## Ca-Y-Pt-Cu compound CaYPtCu in Amm2, #38
r2SCAN results
PDOS(EF) of calcium 3d orbitals per eV per atom of Ca: 0.52
PDOS(EF) of yttrium 4d orbitals per eV per atom of Y: 1.09
PDOS(EF) of platinum 5d orbitals per eV per atom of Pt: 0.16
PDOS(EF) of copper 3d orbitals per eV per atom of Cu: 0.079